First-principles data

| compound | system | functional | mean Ti–N anchoring bond length, pre-kick [Å] | mean Cl–Ti anchoring bond length, pre-kick [Å] | Ti–Cl distance inside the group before the recoil kick [Å] | sum of Bader charges over the group's atoms prior to recoil [e] | initial Bader charge of the Ti recoil atom [e] | mean partial charge from Bader analysis on the nitrogen attached to it before momentum transfer [e] |
|---|---|---|---|---|---|---|---|---|
| TiN(100), initially bare, with N swapped for 3 Cl at 1.4 nm⁻² | recoil ejection of TiCl from the surface, TiCl kicked as a unit along the outward surface normal, shared ligands included, bound by 4 Ti-N and 3 Cl-Ti bonds, Ti 2.53 Å below the topmost atom, 0.71 nm² supercell, T = 0 K | r2SCAN | 2.07 | 2.72 | 2.72 | 0.92 | 1.68 | -1.70 |